Within optB88-vdW//rev-vdW-DF2, the reaction CH2OH* → CH2* + OH* on Si-terminated HfSi(210) (axes b < c < a) (remark: not checked against measurements) is found to have a ΔE of reaction with adsorbates at infinite separation of -1.70 eV.

the reaction Ti(NH3)CpCl* → Ti(HCl)(NH2)(Cp)* on N/Ti-terminated TiN(100) was studied in RPBE//rev-vdW-DF2 (remark: this method puts whole depositions too far uphill), where its ΔE of reaction with adsorbates at infinite separation equals 3.20 eV.